Computed values

Formula; Symmetry; Theory; Colour CIELAB (L*); Colour CIELAB (a*); Colour CIELAB (b*); Colour CIELAB (C*)
Pd8In2Te; P4/mmm; DFT (r2SCAN); 85; 1; 6; 6
orthorhombic ScZrPt2; Cmcm, no. 63; DFT (r2SCAN); 77; -2; 14; 14
orthorhombic Rh6AuGa5; Cmmm, no. 65; DFT (r2SCAN); 76; 0.00; 0.00; 0.00
rhombohedral La6RuIrPt2; R3, no. 146; DFT (r2SCAN); 75; -1; 4; 4
tetragonal CaPt3P; P4mm, no. 99; DFT (r2SCAN); 81; 3; 2; 3
orthorhombic MgIrGa; I212121, no. 24; DFT (r2SCAN); 77; 1; 4; 5
Ca3Zn2Ge2; C2/m; DFT (r2SCAN); 77; -2; 3; 3
trigonal AgPt2Te3; P-3m1, no. 164; DFT (r2SCAN); 79; -2; 1; 3
tetragonal CaPd2GeSi; P4/nmm, no. 129; DFT (r2SCAN); 86; -2; 12; 13
tetragonal SrLaRh2N2; P-4m2, no. 115; DFT (r2SCAN); 75; -5; -1; 6
hexagonal FeB4; P63/mmc, no. 194; DFT (r2SCAN); 73; -2; 8; 8
cubic TaWCrMn; F-43m, no. 216; DFT (r2SCAN); 83; 2; 2; 2
Ba3Al2Ge4; C2/m; DFT (r2SCAN); 72; 2; 3; 3
Ba2AgTe; Cmcm; r2SCAN+rVV10; 52; 16; -4; 16
tetragonal La2Pt5B; I4mm, no. 107; DFT (r2SCAN); 78; -2; 9; 9
tetragonal NbPdAl2; P4/mmm, no. 123; DFT (r2SCAN); 78; 4; 0.00; 4
rhombohedral HfRh4Al3; R-3m, no. 166; DFT (r2SCAN); 73; -2; 7; 8
tetragonal TiRh2Ir; P4/mmm, no. 123; DFT (r2SCAN); 84; 1; -3; 3
tetragonal Ir5Pt; P4/mmm, no. 123; DFT (r2SCAN); 89; 0.00; 0.00; 1
cubic MnAlCr4S8; F-43m, no. 216; DFT (r2SCAN); 61; -3; -2; 4
tetragonal La4GeAs2; I-42d, no. 122; r2SCAN+rVV10; 64; 2; -8; 8
orthorhombic Y2Rh3Ir2B4; Fmmm, no. 69; DFT (r2SCAN); 77; 1; 4; 5
tetragonal La2Co2SnSi; P4mm, no. 99; DFT (r2SCAN); 72; -1; 0.00; 1
PdPtBi; C2/m; DFT (r2SCAN); 83; 0.00; 7; 7